vdW-DF run on CaPd2As2 (I4/mmm, No. 139), (100)-oriented surface, 6.4 Å film finished: D(E) averaged from about 0.2 eV below to about 0.2 eV above EF = 0.395 states/eV per atom
WC run on ordered In0.5Al0.5As (P-3m1, No. 164), (10-10)-oriented surface, 13.3 Å film finished: D(E) averaged from about 0.2 eV below to about 0.2 eV above EF = 0.427 states/eV per atom
WC run on L11 PtCu (R-3m, No. 166), (10-10)-oriented surface, 6.3 Å film finished: D(E) averaged from about 0.2 eV below to about 0.2 eV above EF = 0.847 states/eV per atom
PBEsol run on SrIn2, (10-10) thin film, about 9 Å thick, with Hg for the outermost In (remark: doubtful) finished: D(E) averaged from about 0.2 eV below to about 0.2 eV above EF = 0.761 states/eV per atom
PBEsol run on Si2CGe (Pmn2_1, No. 31) finished: D(E) averaged from about 0.2 eV below to about 0.2 eV above EF = 0.133 states/eV per atom
r²SCAN run on Au (Im-3m), (110) surface, 11.5 Å film finished: D(E) averaged from about 0.2 eV below to about 0.2 eV above EF = 0.288 states/eV per atom
r2SCAN+rVV10 run on epsilon-FeSi-type NiSi, (001)-oriented surface, 11.2 Å film finished: D(E) averaged from about 0.2 eV below to about 0.2 eV above EF = 0.313 states/eV per atom
PBE+D3(BJ) run on HfZr2SnSe8 (C2/m, No. 12), ultrathin sheet, 2 layers finished: D(E) averaged from about 0.2 eV below to about 0.2 eV above EF = 0.090 states/eV per atom